{"formula": "Pb3Si5Ge8", "sg": "R3m", "xc": "HSE06", "mean density of states in a window of roughly ±0.4 eV centred on EF [states/eV per atom]": 0.096}
{"formula": "TaCuSn", "sg": "P6_3/mmc", "xc": "PET-OMAD-S (machine-learned potential)", "remark": "without LO-TO splitting", "top zone-centre optical mode [1/cm]": 210}